DFT results

compound, symmetry, case, method, QE at 980 nm [%], product of 3 dB bandwidth and QE [GHz]
IrSbSe, No. 31, "wavelength: 980, thickness: 1000, diameter: 20, bias: 1, gap: HSE06, bands: hse06", "a photodiode's simulation (drift-diffusion, with HSE06's gap and carriers and r2SCAN's spectrum)", 0.00, 0.00